Simulation summary

Crystal & Symmetry & Case & Functional & Remark & Substitution energy [eV] \\
\hline
M'-YTaO4 & P2/c & Cl substituting for O (4-fold site), 1 in 16 & PBE & - & 5.2 \\
Ge3Si3N8 & P-6 & In substituting for Ge, 1 in 6 & PBE & - & 2.9 \\
Al2BAs3 & P3m1 & Ge substituting for As (next to 1 B), 1 in 12 & PBE & - & 1.4 \\
Ga$_6$PAs$_5$ & P3m1 & indium-on-gallium substitution (site 1 of 6), 1/18 substitution & PET-OMat-S+D3(BJ) (machine-learned potential) & - & 0.3 \\
IrCuAl$_4$ & R$\bar{3}$m & iron-on-iridium substitution, 1/4 substitution & r2SCAN & - & 2.8 \\
Mg$_2$Zn$_2$S$_3$Te & Amm2 & aluminum-on-zinc substitution, 1/8 substitution & PBE+D3 & doubtful: it includes the strain energy of another functional's geometry & 0.7 \\
TiNb$_2$MoSi$_8$ & C222 & gallium-on-silicon substitution (next to 1 Mo, 3 Nb, 9 Si and 1 Ti), 1/16 substitution & PET-OMat-S (machine-learned potential) & - & 0.4 \\
W$_3$MoS$_8$ & Pmm2 & bromine-on-sulfur substitution (site 2 of 4), 1/16 substitution & LDA & doubtful: it includes the strain energy of another functional's geometry & 1.6 \\
WMo$_3$S$_8$ & Pmm2 & bismuth-on-molybdenum substitution (site 2 of 3), 1/6 substitution & MACE-MPA-0+D3(BJ) (machine-learned potential) & - & 6.2 \\
MgIn2Se4 & R-3m & Fe substituting for Mg, 1 in 4 & rev-vdW-DF2 & - & 2.9 \\
orthorhombic Ag$_2$Se & - & bismuth-on-selenium substitution, 1/8 substitution & PBE & - & 0.8 \\
V$_2$AlC MAX phase & P6$_3$/mmc & molybdenum-on-vanadium substitution, 1/16 substitution & LDA & doubtful: it includes the strain energy of another functional's geometry & 0.6 \\
MgAl$_4$ & P$\bar{1}$ & zinc-on-magnesium substitution, 1/7 substitution & PET-OMat-S (machine-learned potential) & - & -0.1 \\
alpha-Si$_3$N$_4$ & - & sulfur-on-nitrogen substitution (site 4 of 4), 1/16 substitution & r²SCAN+D3(BJ) & doubtful: it includes the strain energy of another functional's geometry & 5.2 \\
LiAg$_7$ & Fm$\bar{3}$m & copper-on-silver substitution (next to 12 Ag), 1/28 substitution & PET-OMAD-S (machine-learned potential) & - & 0.3 \\
LiBeAs & P4/nmm & Sn substituting for As, 1 in 8 & PBEsol & - & 1.7 \\
TaNb$_5$N$_6$ & Pmm2 & oxygen-on-nitrogen substitution (site 4 of 4), 1/12 substitution & SevenNet-0 (machine-learned potential) & - & -0.8 \\
GeSi$_2$ & P1 & gallium-on-silicon substitution (site 4 of 8), 1/16 substitution & PBE & - & 0.4 \\
Sc2InN3 & P-3m1 & O substituting for N (next to 6 Sc), 1 in 12 & r²SCAN+rVV10 & - & -2.3 \\
TaWS$_2$Se$_2$ & P$\bar{6}$m2 & scandium-on-tantalum substitution, 1/4 substitution & PBE+D3(BJ) & - & -0.4 \\
GeSi$_7$ & R3 & carbon-on-germanium substitution, 1/4 substitution & SevenNet-0 (machine-learned potential) & - & 1.0 \\
MoRu$_2$Al & Fm$\bar{3}$m & indium-on-aluminum substitution, 1/8 substitution & SCAN & doubtful: it includes the strain energy of another functional's geometry & 2.3 \\
Sc$_2$ZrAs$_2$Se$_2$ & Pmmm & sulfur-on-selenium substitution (next to 2 Sc and 2 Zr), 1/8 substitution & MACE-MPA-0 (machine-learned potential) & - & -0.3 \\
HfZrN$_2$ & P4/mmm & carbon-on-nitrogen substitution (next to 2 Hf and 4 Zr), +1% biaxial strain in the (001) plane, 1/16 doping & SevenNet-l3i5 (machine-learned potential) & - & 1.4 \\